| formula | space group | system | method | surface energy σ [J m⁻²] |
|---|---|---|---|---|
| orthorhombic Pt$_2$S$_3$ | Pmmn | (001) surface plane | r2SCAN+rVV10 | 0.2 |
| orthorhombic NiGdSi$_2$ | Cmcm | (001) surface plane | r²SCAN | 1.5 |